Computed values

Compound  System  Functional  Remark  Oxygen-17 quadrupolar coupling C_Q [MHz]
reduced-density amorphous InGaZnO4 (ρ = 5.24 g cm⁻³)  O atom (bonded to 2 In and 1 Ga; 2.89 Å from the defect) at interstitial H (charge -1; as H on metal; nearest metals Zn at 1.6 Å, Zn at 1.7 Å, Ga at 2.7 Å, Zn at 3.1 Å and In at 3.1 Å)  HSE06 on r²SCAN geometries  such values missed their lab check; a learned potential made the glass; usually not the lowest form at this charge  5.70